wurtzite GaN (P63mc, no. 186), (F_N–F_N) defect complex, charge +1, spin 1/2, about C1 symmetry, nucleus: Ga with 3 N at 1.97 to 1.99 Å and 1 Ga at 2.51 Å, 3.13 Å from the atom with the most spin | HSE06 (remark: this charge is never the stable one; the isotropic part lacks core polarization) | gallium-69 contact hyperfine constant 80.6 MHz | axial hyperfine coupling constant b of ⁶⁹Ga (with A∥ = a + 2b) 21.1 MHz